{"compound": "NaAg2BiO4", "space_group": "P2/c", "method": "r2SCAN", "volume [Å³/atom]": 14.1}
{"compound": "KZn2F5", "space_group": "Cmmm", "method": "HSE06", "computed minimum vertical gap between the valence and conduction bands [eV]": 7.41}
{"compound": "CsNiCrI6", "space_group": "F-43m", "method": "r2SCAN+rVV10", "maximum local magnetic moment [μ_B]": 3.47, "magnetisation μ_0M [T]": 0.18, "Fermi-level spin polarization magnitude [%]": 1, "E(lowest non-FM order) − E(FM) [meV per magnetic atom]": 27}
{"compound": "Ba3SrTi3GeO12", "space_group": "P21", "method": "r2SCAN", "E_hull (compound itself excluded from the hull) [meV per atom]": 32}